Computed values

r2SCAN+rVV10 gives Cu15 Hg8 Re1 S8 Si8 Te24(010) (space group P1, No. 1) a surface energy per unit area of 0.44 J/m2. r2SCAN gives Cd4 Pd1 Sr1(010) (space group Cmcm, No. 63) a surface energy per unit area of 0.62 J/m2. r2SCAN+rVV10 gives Bi1 Se4 Te1(112̄) (space group P2/m, No. 10) (remark: perhaps lowered by a distortion) a surface energy per unit area of 0.25 J/m2. r2SCAN+rVV10 predicts that the (001) surface of CuGa3As2Te2 (space group P-4m2) (remark: may be polar) has a surface energy per unit area of 1.14 J/m2. r2SCAN+rVV10 predicts that As1 Bi1 Se2 Te1(0001) (space group R3m, No. 160) has a surface energy per unit area of 0.19 J/m2. r2SCAN predicts that ordered CaSn₀.₀₆₂₅Ge₀.₉₃₇₅N₂(121) (space group I4̄, No. 82) (remark: may be polar) has a surface energy per unit area of 1.82 J/m2. r2SCAN+rVV10 predicts that wurtzite-stannite Ag₂ZnGeS₄(010) has a surface energy per unit area of 0.37 J/m2. r2SCAN gives the (100) surface of MnSc2O4 (space group Fd-3m) (remark: may be polar) a surface energy per unit area of 1.59 J/m2. r2SCAN predicts that Ca3 Ga9 Pd2(100) (space group Immm, No. 71) has a surface energy per unit area of 1.04 J/m2. r2SCAN+rVV10 predicts that ordered Na₂Se₀.₅S₀.₅(100) (space group P4/mmm, No. 123) has a surface energy per unit area of 0.44 J/m2. r2SCAN predicts that the (0001) surface of Ta2W5 (space group R-3m) has a surface energy per unit area of 3.68 J/m2. r2SCAN predicts that Ga3 Ti2 Zr3(101̄1) (space group P6₃/mcm, No. 193) has a surface energy per unit area of 1.96 J/m2. r2SCAN gives the (100) surface of FeGa7Al24N32 (space group Cm) a surface energy per unit area of 2.16 J/m2. r2SCAN gives tetragonal CsReO₄(101) (space group I4₁/amd, No. 141) a surface energy per unit area of 0.15 J/m2. r2SCAN gives Ge1 Ir1 Mg1(001) (space group Pnma, No. 62) a surface energy per unit area of 1.29 J/m2. r2SCAN+rVV10 predicts that Ga3 Mo1 N20 O56(100) (space group P1, No. 1) (remark: perhaps lowered by a distortion) has a surface energy per unit area of 0.18 J/m2. r2SCAN predicts that Be1 Te2 Zn1(112) (space group P4̄m2, No. 115) has a surface energy per unit area of 0.35 J/m2. r2SCAN gives Hf1 Sb2 Sr1(101̄4) (space group R3̄m, No. 166) a surface energy per unit area of 0.49 J/m2. r2SCAN+rVV10 gives ordered Mg₀.₅Zn₀.₅Se(001) (space group P4̄m2, No. 115) a surface energy per unit area of 0.66 J/m2. r2SCAN predicts that O6 Pd1 Pt2 Zn1(130) (space group Cmmm, No. 65) has a surface energy per unit area of 1.76 J/m2. r2SCAN+rVV10 gives Al5 Sb3 Te3(100) (space group Pmm2, No. 25) a surface energy per unit area of 0.63 J/m2. r2SCAN predicts that Ge1 Hf1 Mo1(210) (space group Pnma, No. 62) has a surface energy per unit area of 1.97 J/m2. r2SCAN predicts that Al2 B8 Ba4 Br3 Na1 O18(001) (space group P4₂nm, No. 102) has a surface energy per unit area of 1.02 J/m2. r2SCAN gives Au1 Li3 Nb8 O22(101̄) (space group P1, No. 1) a surface energy per unit area of 0.80 J/m2.